formula & space group & system & theory & computed minimum direct band gap [eV] \\
\hline
InAl4P4As & R3m & (11-20) surface, 4.0 Å film & HISS & 3.238 \\
Rb3RhH6 (110) surface & Fm-3m, no. 225 & 6.1 Å thick film & DFT-HSE06 & 2.974 \\
YBiO4 (001) surface & P2/c, no. 13 & 10.9 Å thick film & DFT-HSE06 & 2.732 \\
CdZn4Se4Te (100) surface & I-4m2, no. 119 & 6.2 Å thick film & DFT-r2SCAN & 1.813 \\